CuCsS (#63), (100) surface, 10.5 Å thick film
functional: PET-OMat-S (machine-learned potential)
surface energy: 0.2 J m⁻²

Pb4S2SeTe (R-3m), (10-10) surface, 3.7 Å film
functional: DFT (PBEsol)
surface energy: 0.5 J m⁻²